First-principles data

## Si(100)-(2×1), with one Br on each dimer atom, one impact of a neutral 50 eV Ar atom, incident at 75° from the normal, on a line that passes 1.18 Å from Br 2.1 Å above the top and 0.66 Å from Br 2.1 Å above the top, slab at 0 K, depths below the host's highest atom, negative above it
r2SCAN molecular dynamics results
remark: one trajectory, not a mean
depth of the projectile (at 0.8 fs): -5.91 Å
depth of the projectile (at 5 fs): -5.74 Å
depth of the projectile (at 9.2 fs): -5.57 Å
depth of the projectile (at 13.4 fs): -5.40 Å
depth of the projectile (at 17.6 fs): -5.23 Å
depth of the projectile (at 21.7 fs): -5.06 Å